Ir<sub>5</sub>Rh<sub>4</sub> (I4/mmm) by DFT-PBEsol -> N(E) within ~0.2 eV of E<sub>F</sub> 0.985 states/eV per atom
Y<sub>6</sub>AuAg<sub>5</sub> (P2/m), calcium incorporated on the yttrium sublattice (14-fold site), 1/12 substitution by DFT-r2SCAN -> a 5.118 angstrom, unit-cell edge length b 7.239 angstrom, length of lattice vector c 8.099 angstrom, mean dopant–neighbour distance over the 14 closest atoms 3.382 angstrom, ΔV<sub>atom</sub>/V<sub>atom</sub> 0.293 %